formula, symmetry, case, method, result
CuIn₂PS₂, "I-4m2, no. 119", "As replacing S, with 10% arsenic", DFT (PBEsol), a 4.023 Å; c lattice constant 16.66 Å; average distance from the dopant site to its 4 nearest neighbors 2.475 Å; atomic volume change ΔΩ/Ω0 0.820 %
Si₂CO₆, "C2, no. 5", "N replacing O (site 1 of 3), with 4.17% nitrogen", DFT (LDA), a 7.503 Å; lattice parameter b 4.822 Å; c lattice constant 5.031 Å; mean distance between the dopant and the closest atom 1.393 Å; atomic volume change ΔΩ/Ω0 0.579 %
Li2NbOsO6, R-3, "Sb substituting for Nb, 1 in 4", DFT (PBEsol), a 5.129 Å; c lattice constant 13.63 Å; average distance from the dopant site to its 6 nearest neighbors 2.009 Å; atomic volume change ΔΩ/Ω0 -0.249 %
WMoS₂Te₂, "P-6m2, no. 187", -, rev-vdW-DF2, a 3.335 Å; c lattice constant 13.31 Å